Calculated properties

compound; space group; method; result
VSI; P2_1/m; r2SCAN+rVV10; calculated insulating-spin bandgap 1.32 eV
Na4GaBr5; C2/m; r2SCAN+rVV10; "mh at 8° to the (001) plane normal 1.5 m₀; mh* (∥ b) 1.7 m₀; hole band mass in a direction inclined at 8° to [100] 3.2 m₀"
Sc2HfNi3; Cmmm; DFT (r2SCAN); "shortest Hf–Ni bond length 2.62 angstrom; shortest Sc–Ni bond length 2.73 angstrom"
Sc4PtZnGa2; R-3m; DFT (r2SCAN); "interband part of Im ε(ω) at a photon energy of 0.5 eV 49; interband part of Im ε(ω) at a photon energy of 0.75 eV 28; interband part of Im ε(ω) at a photon energy of 1 eV 24; interband part of Im ε(ω) at a photon energy of 1.25 eV 22; interband part of Im ε(ω) at a photon energy of 1.5 eV 19; interband part of Im ε(ω) at a photon energy of 2 eV 17"